DFT results

When monoclinic TiNb2Os3 (P2/m) is calculated with r2SCAN, the formation energy is -0.40 eV/atom.

When monoclinic La2BiH3 (C2/m) is calculated with r²SCANh, the formation energy is -0.93 eV/atom.